Task: estimate the DFT-HSE06 result for MoRu4Co (space group P-6m2).
Answer: magnetic moment per atom 0.4 μB per atom

Q: What does DFT-HSE06 give for Bi incorporated on the vanadium sublattice (site 2 of 3) in trigonal V₅Ba₅O₁₄ (space group P3̄m1, No. 164) (1 in 5)?
A: The near-Fermi-level density of states (DOS, window half-width ≈ 0.4 eV) is 0.085 states/eV per atom, the spin polarisation of the electronic states near the Fermi level is 99.11 %, the M_tot per cell is 1 μ_B and the maximum spin magnetic moment on a single atom is 1.426 μ_B.

Task: estimate the DFT-PBEsol result for Y incorporated on the W sublattice in wolframite-type WMgO₄ (space group P2/c, No. 13) (1 in 8) (remark: doubtful: two programs disagree under PBEsol).
Answer: ΔE_sub 4.6 eV

Task: estimate the DFT-PBEsol result for a trigonal Ga₂Au₂MgSr(101̄0) slab (space group P3̄m1, No. 164) (3.9 Å film) (remark: doubtful).
Answer: near-Fermi-level density of states (DOS, window half-width ≈ 0.2 eV) 0.720 states/eV per atom

Task: estimate the DFT-PBEsol result for rhombohedral PtSrO₃ (space group R3̄, No. 148).
Answer: elastic stiffness constant C13 96.50 GPa, elastic stiffness constant C33 162.1 GPa, elastic stiffness constant C44 53.91 GPa, ν_VRH 0.376, longitudinal sound speed in the polycrystalline material 4.782 km/s and transverse sound velocity v_t of the polycrystalline aggregate 2.131 km/s

Task: estimate the r2SCAN+D3(BJ) result for a neutral Pt-on-Se antisite (site 4 of 6) in trigonal PtHf₄Se₆Te₄ (space group P3m1, No. 156) (45-atom cell) (remark: doubtful: the average over energy may be far from the value at the Fermi level itself, and can even change the other way).
Answer: near-Fermi-level density of states (DOS, window half-width ≈ 0.4 eV) 0.144 states/eV per atom

Q: What does DFT-HSE06 give for a neutral Y-on-Pb antisite in Y5NiPb3 (space group P63/mcm) (36-atom cell)?
A: The near-Fermi-level density of states (DOS, window half-width ≈ 0.4 eV) is 0.579 states/eV per atom.

Task: estimate the DFT-HSE06 result for Se incorporated on the I sublattice (site 2 of 4) in orthorhombic MoI₃ (space group Pmmn, No. 59) (1 in 24).
Answer: theoretical largest E_g near the Fermi energy 1.451 eV, theoretical electronic gap between occupied and empty levels 1.451 eV and M_tot per cell 1 μ_B

Task: estimate the DFT-r2SCAN result for A15 PtCr₃.
Answer: near-Fermi-level density of states (DOS, window half-width ≈ 0.4 eV) 1.332 states/eV per atom

Task: estimate the WC result for LiAlCu6 (space group P4/mmm) (remark: doubtful: it includes the strain energy of another functional's geometry).
Answer: enthalpy of mixing ΔH_mix from the Pm3̄m end members LiCu₃ and AlCu₃ -14.24 meV atom⁻¹

Task: estimate the LAK result for P substituting for O (next to 6 La) in La3CdO4 (space group Pm-3m) (25% P).
Answer: near-Fermi-level density of states (DOS, window half-width ≈ 0.4 eV) 0.364 states/eV per atom

Q: What does DFT-r2SCAN give for Nb2CrRu (space group P4/mmm)?
A: The a-axis lattice constant is 3.113 Å, the unit cell dimension c is 6.266 Å, the density is 9.269 g/cm³, the mean nearest-neighbour (NN) spacing is 2.684 Å and the minimum interatomic distance is 2.665 Å.